{"formula": "gas-phase reaction NbCl5(NCMe) → NbCl5 + MeCN", "case": "NCMe: acetonitrile", "xc": "CCSD(T)//PBE0-D3(BJ)", "remark": "not checked against measurements", "enthalpy of bond dissociation at 298 K [kJ mol⁻¹]": 70.5}
{"formula": "2L MoS2 (3R, AbA/BcB)", "case": "0.5 GPa out-of-plane compression, bottom-to-top site notation, anions capitalized", "xc": "rev-vdW-DF2 with spin-orbit coupling", "remark": "not checked against measurements", "energy of the valence band top at the Gamma point measured from the vacuum level above [eV]": -5.693, "fraction of the VBM state localized on layer 1 from the bottom [%]": 46, "fraction of the VBM state localized on layer 2 from the bottom [%]": 54, "CBM energy at 0.53 of the distance from Γ to K, referenced to the top-surface vacuum level [eV]": -4.507, "projected weight of the lowest-energy conduction band state on layer 1 from the bottom [%]": 63, "projected weight of the lowest-energy conduction band state on layer 2 from the bottom [%]": 37}